{"formula": "lonsdaleite Ge", "case": "(0001) surface, H-terminated 16.8 Å slab", "xc": "PET-OMAD-S (machine-learned potential)", "surface energy referenced to the bulk and molecular H2 [J/m^2]": 0.270}